| formula | symmetry | case | experiment | theory | remark | work function [eV] |
|---|---|---|---|---|---|---|
| rock-salt LaSe | Fm-3m | (110) surface, 6.4 Å film | - | rev-vdW-DF2 | - | 2.9 |
| AuMg3 | - | thin film exposing the (0001) face, ~8 Å thick | - | DFT (LDA) | - | 3.5 |
| ordered W0.5Mo0.5Te2 | - | two-dimensional crystal | - | HSEsol | doubtful: this k-mesh is coarse for a metal | 4.7 |
| rhombohedral As4FeNi(11-20) | R-3m | thickness t = 4.1 Å | - | DFT (LDA) | doubtful | 4.9 |
| L12 Au3Pd(1 1 1) | Pm-3m | thickness t = 4.7 Å | - | DFT-PBE | - | 5.6 |
| monoclinic MoReS2Se2 | Cm | two-dimensional crystal, number of layers: 2 | - | PBE+D3(BJ) | doubtful | 4.5 |
| 1T-TiSe2 | P-3m1 | sheet, 1 layer | - | PBE+D2 | - | 5.3 |
| rhombohedral AgNi(10-10) | R-3m | thickness t = 5.4 Å | - | DFT (LDA) | - | 4.8 |
| tetragonal CuO(1 0 1) | P42/mmc | thickness t = 5.1 Å | CuO (C2/c): work function 5.34 eV (photoelectric threshold of semiconductor, surface possibly not fully clean) | PBE+U | - | 5.3 |
| rhombohedral AsCdGeP(11-20) | R3m | thickness t = 6.2 Å | - | DFT-PBEsol | - | 5.1 |
| monoclinic ordered W0.5Mo0.5STe | Pm | two-dimensional crystal, layer number N = 1 | - | optB88-vdW | - | 5.0 |
| ordered W0.5Mo0.5Si2 | - | thin film exposing the (100) face, film thickness ca. 8 Å, Miller indices {001} referred to the underlying tetragonal lattice | - | DFT (r2SCAN) | - | 4.6 |